Computed values

Task: estimate the r²SCAN result for a neutral Zr vacancy in Zr₅MnSb₃ (space group #189) (at (0.71, 0, 0.5), Wyckoff 3g, in the Zr-rich regime).
Answer: E_f 1.05 eV

Q: What does r²SCAN give for a neutral Ga vacancy in GaAl3N4 (space group Pmn21) (Ga-rich)?
A: The E_f is 7.56 eV.